Calculated properties

PBE0@PBE gives Y₂InGaO₆ (P6̄m2) (+1.2% shear, axes [112̄0] and [0001]) a theoretical smallest direct gap of 4.692 eV. HSE06@PBE predicts that zincblende SiGe (F4̄3m) (biaxial ε∥ = +0.8%, (001) plane) has a theoretical smallest direct gap of 2.310 eV. HSE06@PBE predicts that K2BiCPO7 (P21/m) (+1.5% uniaxial strain along [100]) has a theoretical smallest direct gap of 5.390 eV. PBE0@PBE gives HfSnO₄ (Cmmm) a theoretical smallest direct gap of 4.649 eV. HSE06 gives CSiO4 (F-43m) a theoretical smallest direct gap of 7.569 eV. GW (G0W0 from PBE) gives MgO (Fm-3m) (-1.5% biaxial strain in the (111) plane) a theoretical smallest direct gap of 7.458 eV. Measurements on unstrained MgO (cubic, Fm-3m) find a band gap of 7.5 eV. HSE06@PBE predicts that LuAgZnP2 (P3m1) (+1% uniaxial strain along [0001]) has a theoretical smallest direct gap of 1.528 eV. mBJ predicts that AgHgSbS3 (Cc) has a theoretical smallest direct gap of 1.832 eV. B3PW91 gives Ge₃Si (P3m1) (biaxial ε∥ = -2.25%, (0001) plane) a theoretical smallest direct gap of 1.383 eV. HSE06 predicts that Li3AgAuBr5 (Imm2) has a theoretical smallest direct gap of 2.875 eV. PBE predicts that Pb₂ZrSnSe₆ (Cm) (+1.5% shear, axes [100] and [010]) has a theoretical smallest direct gap of 0.903 eV. HSE06@PBE gives a 2D slab of InGaSe₂ a theoretical smallest direct gap of 2.196 eV. LDA gives Cs2TeI6 (Fm-3m) a theoretical smallest direct gap of 1.586 eV. HSE06@PBE gives In₅Ga₃Se₅S₃ (Pm) (biaxial ε∥ = +2%, (001) plane) a theoretical smallest direct gap of 0.979 eV. PBE0@PBE predicts that LiGaSiO₄ (C2/m) (under 4 GPa pressure) has a theoretical smallest direct gap of 6.439 eV. HSE06@PBE predicts that alpha-ditin pyrophosphate (P2₁/c) (biaxial ε∥ = -0.5%, (001) plane) has a theoretical smallest direct gap of 4.307 eV.